Computed values

monoclinic NbO₁₂Ti₅ (C2/m, #12), neutral vacancy on the Ti sublattice (site 2 of 3), 36-atom cell | PBEsol | density of states within about 0.4 eV of the Fermi level: 0.388 states/eV per atom
orthorhombic AsCoTi (Pnma, #62), Nb incorporated on the Ti sublattice, 1 in 8 | HSE06 | density of states within about 0.4 eV of the Fermi level: 0.298 states/eV per atom
TiNi6Zn (P4/mmm) | PBEsol | density of states within about 0.4 eV of the Fermi level: 0.964 states/eV per atom | spin polarisation near the Fermi level: -18.16 % | largest spin moment on one atom: 0.176 μB
tetragonal Pd₂Ta₃ (I4/mmm, #139), Au incorporated on the Pd sublattice, 10% Au | HISS | density of states within about 0.4 eV of the Fermi level: 0.501 states/eV per atom
rhombohedral C₅Ta₂Ti₂W (R3m, #160), neutral Ti antisite on the W site, 40-atom cell | HSE06 | density of states within about 0.4 eV of the Fermi level: 0.204 states/eV per atom
tetragonal Co₃Pd (I4/mmm, #139), Cu incorporated on the Co sublattice (site 2 of 2), 16.7% Cu | r2SCAN | density of states within about 0.4 eV of the Fermi level: 0.737 states/eV per atom | spin polarisation near the Fermi level: -67.82 % | net spin moment of the cell: 10.34 μB | largest spin moment on one atom: 2.128 μB
tetragonal Cu₃TaZn₂ (P4/mmm, #123), Sn incorporated on the Ta sublattice, 1 in 4 | r2SCAN+SOC | density of states within about 0.4 eV of the Fermi level: 0.340 states/eV per atom
tetragonal ScZn₅Zr₄ (P4/mmm, #123), neutral Zr antisite on the Sc site, 40-atom cell | PBEsol | density of states within about 0.4 eV of the Fermi level: 0.641 states/eV per atom
Nb8CN3 (P-3m1), neutral N vacancy (site 1 of 2), 48-atom cell | HSE06 | density of states within about 0.4 eV of the Fermi level: 0.412 states/eV per atom
hexagonal PSb₂Sc₆ (P6̄2m, #189) | r2SCAN+rVV10 | density of states within about 0.4 eV of the Fermi level: 1.052 states/eV per atom
rhombohedral Hf₂PSe (R3m, #160) | PBEsol | density of states within about 0.4 eV of the Fermi level: 0.564 states/eV per atom
monoclinic Mg₅Sn₂ (C2/c, #15) | r2SCAN+SOC | density of states within about 0.4 eV of the Fermi level: 0.354 states/eV per atom
tetragonal Ga₂ScY₂ (P4/mbm, #127), Gd incorporated on the Y sublattice, 1 in 12 | r2SCAN | density of states within about 0.4 eV of the Fermi level: 0.864 states/eV per atom | spin polarisation near the Fermi level: -2.00 % | net spin moment of the cell: 7.332 μB | largest spin moment on one atom: 7.301 μB
PdIn2 (I4/mcm) | LDA | density of states within about 0.4 eV of the Fermi level: 0.422 states/eV per atom
trigonal InPdPtY (P3̄m1, #164), neutral Y antisite on the In site (next to 6 Pd), 32-atom cell | MGGAC | density of states within about 0.4 eV of the Fermi level: 0.501 states/eV per atom
BaSrMg2Si2 (P4mm), neutral Si vacancy (site 2 of 2), 24-atom cell | rSCAN | density of states within about 0.4 eV of the Fermi level: 0.352 states/eV per atom
YRh2As2 (P4/nmm) | HSEsol | density of states within about 0.4 eV of the Fermi level: 0.415 states/eV per atom
SrMgRh4 (F-43m), Cu substituting for Rh, 3.12% Cu | r2SCAN | density of states within about 0.4 eV of the Fermi level: 0.935 states/eV per atom
delta′-Ti2N (I41/amd), W substituting for Ti, 1 in 20 | HSE06 | density of states within about 0.4 eV of the Fermi level: 0.341 states/eV per atom
tetragonal AgCoCu₄ (P4mm, #99), neutral Ag antisite on the Co site, 54-atom cell | r2SCAN+rVV10 | density of states within about 0.4 eV of the Fermi level: 0.400 states/eV per atom | spin polarisation near the Fermi level: -27.90 % | net spin moment of the cell: 14.17 μB | largest spin moment on one atom: 1.911 μB
orthorhombic AgAl₆NiTi₄ (Imm2, #44), neutral vacancy on the Al sublattice (site 3 of 6), 24-atom cell | HSEsol | density of states within about 0.4 eV of the Fermi level: 0.523 states/eV per atom
orthorhombic Al₆PtRh₅ (Cmmm, #65) | r2SCAN | density of states within about 0.4 eV of the Fermi level: 0.295 states/eV per atom
monoclinic Ag₇Au₃In₂ (P2/m, #10), Zn incorporated on the In sublattice, 1 in 4 | PBEsol | density of states within about 0.4 eV of the Fermi level: 0.307 states/eV per atom
orthorhombic GaPt₄Sr₂Zn₃ (C222, #21), Cu incorporated on the Pt sublattice (site 1 of 3), 1 in 12 | HSE06 | density of states within about 0.4 eV of the Fermi level: 0.314 states/eV per atom